Simulation summary

formula & system & functional & remark & vertical transition level relative to the valence band maximum of In0.5Ga0.5As, q = 0 → +1 [eV] & ionic relaxation energy in charge state +1 after a vertical transition from charge state 0 [eV] & configuration-coordinate difference ΔQ between the +1 and 0 charge states [amu^½ Å] \\
\hline
Ga dangling-bond centre with two As and one O neighbours near the interface of Al2O3 and cation-terminated In0.5Ga0.5As(001) & 0.3 Å inside In0.5Ga0.5As from interface 2, where its bottom cation-terminated (001) surface meets Al2O3 & DFT-HSE06 & one site in one model; one charge is only metastable; this method failed its lab check on Si and SiC & 0.56 & 0.61 & 5.7 \\